Simulation summary

Q: What does PET-OMat-S (machine-learned potential) give for InAlPSb [P3m1, no. 156]?
A: The mean atomic volume is 28.0 Å3/atom.

Task: estimate the DFT-PBEsol result for AgAu6Mg5 [P3m1, no. 156].
Answer: mean atomic volume 18.0 Å3/atom